Computed values

Within PBEsol+DMFT, BaLaPd2Ga2 [P-3m1] is found to have a largest lasting magnetic moment of any d shell in the paramagnetic regime of 0.000 μB, a maximum equal-time d-shell moment of 0.690 μB and a quasiparticle mass renormalisation of 1.005.
Within PBEsol+DMFT, MnGaO3 [P63/mmc] (on the lattice of NiGaO3) is found to have a largest lasting magnetic moment of any d shell in the paramagnetic regime of 3.911 μB and a maximum equal-time d-shell moment of 3.983 μB.
Within PBEsol+DMFT, AlTi2N MAX phase is found to have a largest lasting magnetic moment of any d shell in the paramagnetic regime of 0.089 μB, a maximum equal-time d-shell moment of 1.553 μB and a quasiparticle mass renormalisation of 1.168.
HfVCN [P-6m2] (on the lattice of HfNbCN) was studied in PBEsol+DMFT, where its largest lasting magnetic moment of any d shell in the paramagnetic regime equals 0.253 μB, its maximum equal-time d-shell moment equals 1.799 μB and its quasiparticle mass renormalisation equals 1.274.
Within PBEsol+DMFT, CoFe2Ir6Zr3 [C2/m] is found to have a largest lasting magnetic moment of any d shell in the paramagnetic regime of 1.825 μB, a maximum equal-time d-shell moment of 2.344 μB and a quasiparticle mass renormalisation of 2.853.
Within PBEsol+DMFT, CaCo2SiSb [I4mm] (-2.4% biaxial strain in the (001) plane) is found to have a largest lasting magnetic moment of any d shell in the paramagnetic regime of 0.137 μB, a maximum equal-time d-shell moment of 1.360 μB and a quasiparticle mass renormalisation of 1.297.
Within PBEsol+DMFT, VNO [I4_1md] is found to have a largest lasting magnetic moment of any d shell in the paramagnetic regime of 0.040 μB and a maximum equal-time d-shell moment of 1.516 μB.
CuSrBaO2Se [I4/mmm] ((001) biaxial strain, ε = +1%) was studied in PBEsol+DMFT, where its largest lasting magnetic moment of any d shell in the paramagnetic regime equals 0.013 μB, its maximum equal-time d-shell moment equals 0.314 μB and its quasiparticle mass renormalisation equals 1.001.
3R-molybdenum ditelluride ((0001) biaxial strain, ε = -1.5%) was studied in PBEsol+DMFT, where its largest lasting magnetic moment of any d shell in the paramagnetic regime equals 0.000 μB and its maximum equal-time d-shell moment equals 1.779 μB.
Within PBEsol+DMFT, MoY3O6 [R-3] is found to have a largest lasting magnetic moment of any d shell in the paramagnetic regime of 2.757 μB and a maximum equal-time d-shell moment of 2.926 μB.
Within PBEsol+DMFT, TiZr2O [C2/c] is found to have a largest lasting magnetic moment of any d shell in the paramagnetic regime of 0.173 μB, a maximum equal-time d-shell moment of 1.610 μB and a quasiparticle mass renormalisation of 1.143.
SnRhIrMn [Pmmm] was studied in PBEsol+DMFT (remark: not the ground state), where its largest lasting magnetic moment of any d shell in the paramagnetic regime equals 3.831 μB and its maximum equal-time d-shell moment equals 3.948 μB.